Calculated properties

A surface Hf atom (bonded to 7 O, and to F of the adsorbate; 1.6 Å below the adsorbate-free surface's top heavy atom) beside intact adsorbed SiF2 on amorphous HfO2 with 6.7 OH groups/nm² (adsorbed at a surface density of 0.84 × 10¹⁴ per cm²) was studied in PBEsol ΔSCF on r²SCAN+rVV10 geometries (remark: its lab check passed, but had no case like this; one small patch, and a learned potential made the glass; less sure for a transition metal in a compound), where its Hf 4f7/2 binding energy shift relative to the substrate peak equals 0.92 eV.